BiSc3B4O12 (0001) in #148
functional: r²SCAN
γ_surf: 0.83 J m-2

ordered In0.5Al1.5Te3 (01-13) in #145
functional: r²SCAN+rVV10
remark: perhaps lowered by a distortion
γ_surf: 0.57 J m-2

HfCa4N4 in #2, V(N)⁰
functional: r²SCAN
remark: unsure
M_tot(with vacancy) − M_tot(pristine): 0.00 Bohr magnetons

Ta2Ba4S9 in #44
functional: r²SCAN
calculated density: 4.70 g/cc
atomization energy per atom: 5.24 eV atom⁻¹

CdYPSe in #156, elements: metals
functional: r²SCAN+rVV10
energy cost of the most favourable interchange of two atoms of different species: 1.50 eV

Ag10RuP4O16F in #5
functional: r²SCAN
remark: the magnetic order is undecided
largest atom-resolved magnetic moment: 1.75 Bohr magnetons
saturation magnetization: 0.08 T
FM stabilisation energy against the most favourable competing order: 0.0 meV per magnetic atom

ScAu2Ga in P4/mmm
functional: r²SCAN
calculated density: 11.53 g/cc
formation energy with respect to competing phases: 146 meV/atom
atomization energy per atom: 3.98 eV atom⁻¹
electronic DOS g(EF): 0.48 per eV per atom

Ir4LaCsGe2Si2 in #123
functional: PBEsol
B0: 69 GPa

antiperovskite Mn3ZnN in Pm-3m
functional: r²SCAN
calculated density: 6.62 g/cc
formation energy with respect to competing phases: -32 meV/atom
atomization energy per atom: 3.56 eV atom⁻¹
electronic DOS g(EF): 0.37 per eV per atom

AgAl2F7 in Imma, (010) surface
functional: r²SCAN
VBM depth below vacuum: 7.61 eV

IrNi3O8 (10-1) in #10
functional: r²SCAN
γ_surf: 0.69 J m-2

CsBaSr2Mg7Al9N16 in P1
functional: HSE06
computed band gap: 3.54 eV

InZr2N2 in P4/nmm
functional: HSEsol
calculated density: 7.02 g/cc
formation energy with respect to competing phases: 144 meV/atom

Pt3V in #194
functional: r²SCAN
B0: 255 GPa

In2Ag3Mn in #6
functional: PBEsol
formation energy per atom: 0.09 eV atom⁻¹

Ti14Zr2ScAuCd14O48 in #146
functional: r²SCAN
modulus of rigidity (G): 51 GPa
modulus of elasticity in tension: 139 GPa